{"compound": "the second intermediate in the aqueous cleavage of the Si-C bond of SiF3-CH2NH2 (a cluster model of a low-k film, as made or after a plasma) by HF", "system": "3 further explicit waters, etchant at 1 mol/L, associative path; at this point: adduct", "method": "B3LYP-D4/C-PCM", "internuclear distance of the scissile Si–C bond to the leaving group [Å]": 1.935, "new-bond length d(Si–O) [Å]": 2.026, "entering group–reaction centre–leaving group bond angle [°]": 87}
{"compound": "transition state of the gas-phase reaction Hf(MeCp)2(CH3)2 + SiH(NH2)3 → HfH(MeCp)(CH3)2 + Si(NH2)3(cyclo[C(CH3)CHCHCHCH])", "system": "singlet path; second reactant: a molecular model of a hydride on nitride; surface modeled: silicon nitride", "method": "ωB97X-D3(BJ)", "remark": "another of the model's groups binds in the highest saddle, which may lie too low", "r(Si–C) for the bond being formed [Å]": 2.18, "BO_Mayer(Si–C) of the forming bond": 0.62}
{"compound": "the transition state of the gas-phase reaction Ru(cyclo[CHCHCHCHN])(EtCp) + Si(NH2)4 → Ru(cyclo[CHCHCHCHN])(NH2) + Si(NH2)3(cyclo[C(CH2CH3)CHCHCHCH])", "system": "singlet path, step 2 of 2; second reactant: a molecular model of an amino group; surface modeled: silicon nitride", "method": "ωB97X-D3(BJ)", "d(Si–C) for the bond formed by the reaction [Å]": 1.90, "MBO(Si–C) for the bond formed during the reaction": 0.91}
{"compound": "intermediate in the aqueous cleavage of the Si-C bond of SiF3-CH2F (a cluster model of a low-k film, as made or after a plasma) by OH⁻", "system": "3 further explicit waters, etchant at 1 mol/L, associative path; at this point: adduct", "method": "B3LYP-D4/C-PCM", "internuclear distance of the scissile Si–C bond to the leaving group [Å]": 1.896, "new-bond length d(Si–O) [Å]": 1.680, "entering group–reaction centre–leaving group bond angle [°]": 122}
{"compound": "transition state of the gas-phase ligand exchange Ru(C2H5)Cp(CO)2 + SiH(CH3)3 → RuHCp(CO)2 + Si(CH2CH3)(CH3)3", "system": "singlet reaction channel", "method": "ωB97X-D3(BJ)", "r(Si–C) for the bond being formed [Å]": 2.18, "BO_Mayer(Si–C) of the forming bond": 0.58}